Computed values

Within r²SCAN+rVV10, Rb3K3PbBr8 (R-3m) is found to have a nearest neighbours (Pb–Br) of 3.05 Å, a nearest neighbours (K–Br) of 3.27 Å and a nearest neighbours (Rb–Br) of 3.39 Å. Mn5Pd6Au (Immm) was studied in r²SCAN, where its nearest neighbours (Mn–Pd) equals 2.66 Å and its nearest neighbours (Pd–Au) equals 2.80 Å. Within r²SCAN, RuTaTi4 (No. 12) is found to have a nearest neighbours (Ti–Ru) of 2.53 Å, a nearest neighbours (Ti–Ti) of 2.70 Å and a nearest neighbours (Ta–Ru) of 2.76 Å. Ag3Ni2F7 (I4/mmm) was studied in r²SCAN+U, where its nearest neighbours (Ni–F) equals 1.97 Å and its nearest neighbours (Ag–F) equals 2.28 Å. Ag6CaSr5 (No. 71) was studied in r²SCAN, where its nearest neighbours (Ca–Ag) equals 3.23 Å and its nearest neighbours (Sr–Ag) equals 3.29 Å. Within r²SCAN, ZrHf2 (No. 139) is found to have a nearest neighbours (Hf–Hf) of 3.13 Å and a nearest neighbours (Zr–Zr) of 3.17 Å. CaY2ZrN4 (P2/m) was studied in r²SCAN, where its nearest neighbours (Zr–N) equals 2.28 Å, its nearest neighbours (Y–N) equals 2.37 Å and its nearest neighbours (Ca–N) equals 2.42 Å. Within r²SCAN, CuPt2Rh (No. 65) is found to have a nearest neighbours (Pt–Pt) of 2.71 Å and a nearest neighbours (Rh–Cu) of 2.71 Å. Within r²SCAN, Ba2CaCuGa2F14 (C2/c) is found to have a nearest neighbours (Ga–F) of 1.86 Å, a nearest neighbours (Cu–F) of 1.87 Å, a nearest neighbours (Ca–F) of 2.26 Å and a nearest neighbours (Ba–F) of 2.68 Å. Within r²SCAN, AuAg3Sc4 (No. 123) is found to have a nearest neighbours (Sc–Au) of 2.93 Å and a nearest neighbours (Sc–Ag) of 2.95 Å. Within r²SCAN+U, Sr2FeRuO6 (C2/m) is found to have a nearest neighbours (Ru–O) of 1.95 Å, a nearest neighbours (Fe–O) of 2.00 Å and a nearest neighbours (Sr–O) of 2.55 Å. Ca2IrCu3Ge4 (P-4m2) was studied in r²SCAN, where its nearest neighbours (Cu–Ge) equals 2.40 Å, its nearest neighbours (Ir–Ge) equals 2.46 Å and its nearest neighbours (Ca–Cu) equals 3.15 Å. BeBiF5 (No. 15) was studied in r²SCAN, where its nearest neighbours (Be–F) equals 1.55 Å and its nearest neighbours (Bi–F) equals 2.26 Å. InAuPd6 (No. 187) was studied in r²SCAN, where its nearest neighbours (Pd–Pd) equals 2.78 Å, its nearest neighbours (Pd–Au) equals 2.80 Å and its nearest neighbours (Pd–In) equals 2.80 Å. BiCd2O6P (No. 36) was studied in r²SCAN, where its nearest neighbours (P–O) equals 1.54 Å, its nearest neighbours (Bi–O) equals 2.19 Å and its nearest neighbours (Cd–O) equals 2.21 Å. NpNiPb2O8 (No. 65) was studied in r²SCAN+U, where its nearest neighbours (Np–O) equals 2.02 Å, its nearest neighbours (Ni–O) equals 2.08 Å and its nearest neighbours (Pb–O) equals 2.12 Å. MoGaCa2O6 (No. 14) was studied in r²SCAN+U, where its nearest neighbours (Mo–O) equals 1.91 Å, its nearest neighbours (Ga–O) equals 1.96 Å and its nearest neighbours (Ca–O) equals 2.32 Å. Within r²SCAN, PtRu3La2Ge4 (No. 115) is found to have a nearest neighbours (Ru–Ge) of 2.43 Å, a nearest neighbours (Pt–Ge) of 2.50 Å and a nearest neighbours (La–Ru) of 3.30 Å. Within r²SCAN, RbTl3F6 (P21/c) is found to have a nearest neighbours (Tl–F) of 2.17 Å and a nearest neighbours (Rb–F) of 2.75 Å. Cr3Ir7 (C2/m) was studied in r²SCAN, where its nearest neighbours (Cr–Ir) equals 2.64 Å and its nearest neighbours (Ir–Ir) equals 2.68 Å. Al9FeSr (No. 194) was studied in r²SCAN, where its nearest neighbours (Fe–Al) equals 2.43 Å and its nearest neighbours (Sr–Al) equals 3.31 Å. Within r²SCAN, Hg2TlRbF8 (No. 10) is found to have a nearest neighbours (Hg–F) of 2.03 Å, a nearest neighbours (Tl–F) of 2.11 Å and a nearest neighbours (Rb–F) of 2.71 Å. NiPtIrO6 (P-31c) was studied in r²SCAN+U, where its nearest neighbours (Ir–O) equals 1.94 Å, its nearest neighbours (Pt–O) equals 1.99 Å and its nearest neighbours (Ni–O) equals 2.09 Å. Within r²SCAN, Pd2SrGe (No. 194) is found to have a nearest neighbours (Pd–Ge) of 2.57 Å and a nearest neighbours (Sr–Pd) of 3.15 Å. Sc7C2Cl10 (No. 12) was studied in r²SCAN, where its nearest neighbours (Sc–C) equals 2.17 Å and its nearest neighbours (Sc–Cl) equals 2.50 Å. AmBeRbF6 (No. 11) was studied in r²SCAN, where its nearest neighbours (Be–F) equals 1.54 Å, its nearest neighbours (Am–F) equals 2.35 Å and its nearest neighbours (Rb–F) equals 2.87 Å. Ni15Fe4Ti (No. 123) was studied in r²SCAN, where its nearest neighbours (Fe–Ni) equals 2.48 Å, its nearest neighbours (Ni–Ni) equals 2.48 Å and its nearest neighbours (Ti–Ni) equals 2.49 Å. Mg2Hf (I4/mmm) was studied in r²SCAN, where its nearest neighbours (Mg–Hf) equals 3.13 Å. Within r²SCAN, ThY2Si4 (No. 71) is found to have a nearest neighbours (Si–Si) of 2.33 Å, a nearest neighbours (Y–Si) of 2.95 Å and a nearest neighbours (Th–Si) of 3.14 Å. Within r²SCAN, La2InAl5 (Amm2) is found to have a nearest neighbours (Al–Al) of 2.75 Å, a nearest neighbours (In–Al) of 2.89 Å, a nearest neighbours (La–In) of 3.24 Å and a nearest neighbours (La–Al) of 3.26 Å. In5Au3Ca2 (No. 36) was studied in r²SCAN, where its nearest neighbours (Au–In) equals 2.77 Å and its nearest neighbours (Ca–Au) equals 3.05 Å. Zn2Ru2La2C (No. 12) was studied in r²SCAN, where its nearest neighbours (Ru–C) equals 1.87 Å, its nearest neighbours (Ru–Zn) equals 2.57 Å and its nearest neighbours (La–C) equals 2.76 Å.